Calculated properties

[WC] monoclinic Ag3Al2Cu (space group Pm): density of states within about 0.2 eV of the Fermi level = 0.249 states/eV per atom
[DFT-PBEsol] cubic TaTiW2 (space group F-43m): bulk modulus = 235 GPa
[DFT-PBEsol] tetragonal Rb2S4SnSr (space group I-42m), on the lattice of K2SrSnS4: computed band gap = 2.32 eV
[WC] orthorhombic P2PdS6 (space group Pmna) (remark: doubtful: it includes the strain energy of another functional's geometry): energy of formation = -0.19 eV/atom
[DFT (LDA)] tetragonal AgCuInTe4Tl (space group I-4) (remark: without LO-TO splitting): top optical phonon = 183 cm-1
[GW (G0W0 from PBE)] WC-type BRu: density of states within about 0.2 eV of the Fermi level = 0.253 states/eV per atom, mean Fermi velocity = 7.185 10⁵ m/s
[DFT-HSE06] InPOTeSe2 (space group P1): computed band gap = 2.44 eV
[DFT-PBEsol] In4B2As3Sb3 (space group P3m1), on the lattice of Ga4B2As3Sb3: density of states within about 0.4 eV of the Fermi level = 0.243 states/eV per atom
[PET-OMat-S (machine-learned potential)] Ga2BP3 (space group I-4m2) (remark: without LO-TO splitting): top optical phonon = 638 cm-1
[DFT-PBEsol] rhombohedral Al2HfO6Sr (space group R3) (remark: doubtful): hole mass (harmonic mean over directions) = 1.679 m_e
[rMS-RPBEl] TaNbW2 (space group Fm-3m): energy of formation = -0.08 eV/atom
[mBEEF] hexagonal CuGeHf (space group P6_3/mmc): energy of formation = -0.50 eV/atom
[PBEsol+SOC] cubic CaFeO3: net moment = 0.67 μB/atom
[r2SCAN+D3(BJ)] cubic ordered KTa0.75Nb0.25O3 (space group Im-3m): mean electron mass = 0.42 m_e
[DFT-PBEsol] tetragonal Fe6InSi (space group P4/mmm): bulk modulus = 196 GPa
[PET-OMat-S+D3(BJ) (machine-learned potential)] Cd3Hg2SeTe4 (space group I-4m2): elastic constant C44 = 17.10 GPa, Poisson's ratio (Hill average) = 0.368, longitudinal speed of sound in a polycrystal = 2.930 km/s, transverse speed of sound in a polycrystal = 1.338 km/s, elastic Debye temperature = 139.0 K
[DFT-PBEsol] tetragonal ordered KLiSe0.5Te0.5 (space group P4mm): shear modulus (Hill average) = 14.35 GPa, Young's modulus (Hill average) = 35.84 GPa, elastic constant C11 = 47.53 GPa, elastic constant C12 = 8.75 GPa, elastic constant C13 = 16.24 GPa
[DFT-HSE06] tetragonal Ir2NbV5 (space group P-4m2): density of states within about 0.4 eV of the Fermi level = 0.445 states/eV per atom, shear modulus (Hill average) = 139.9 GPa, Young's modulus (Hill average) = 356.8 GPa, highest zone-centre vibration of the computed cell = 376.3 cm⁻¹, energy of mixing from Nb3Ir and V3Ir in the Pm-3n structure = 42.01 meV/atom, Poisson's ratio (Hill average) = 0.275
[DFT-r2SCAN] rhombohedral AsBiLu2 (space group R-3m), +2.4% biaxial strain in the (0001) plane, other dimensions held: lowest optical phonon at the zone centre (negative if imaginary) = 76.35 cm⁻¹
[DFT-PBEsol] Cd2AlPO2 (space group Cmc21) (remark: doubtful): static permittivity = 13.1
[PET-MAD-S 1.6 (machine-learned potential)] RbLiZnF6 (space group P312): lowest optical phonon at the zone centre (negative if imaginary) = 69.51 cm⁻¹
[PET-MAD-S 1.6 (machine-learned potential)] cubic CaGeZn (space group F-43m): volume = 21.6 Å³/atom
[SevenNet-l3i5 (machine-learned potential)] Nb3Ru4Cu (space group I4/mmm), -3.6% biaxial strain in the (001) plane: lowest optical phonon at the zone centre (negative if imaginary) = 56.08 cm⁻¹
[DFT-HSE06] hexagonal C2N3V2W3 (space group P-6m2): energy of formation = -0.48 eV/atom